Simulation summary

crystal, symmetry, functional, volume [Å³ per atom]
K2BiOF5, I4mm, DFT-HSE06, 19.8
Al₂InBSb₄, "P3m1, no. 156", DFT-r2SCAN, 28.0